Calculated properties

Calculations on cubic Cu₇Pb (Fm-3m, #225) with DFT-PBEsol (remark: without LO-TO splitting) yield a highest zone-center phonon of 245 cm-1.

Calculations on cubic NpN₂ (Fm-3m, #225) with DFT (LDA) yield an elastic Debye temperature of 442.9 K.

Calculations on CaAuBi (P63mc) (+3% biaxial strain in the (0001) plane) with LAK yield a density of states within about 0.2 eV of the Fermi level of 0.156 states/eV per atom, an energy relative to the unstrained cell of 15.27 meV/atom and a mean in-plane stress, positive in tension of 2.718 GPa.

Calculations on triclinic C₁₄H₁₈Br₂At₂N₂ (P-1, #2) with DFT-HSE06 yield a calculated band gap of 3.5 eV.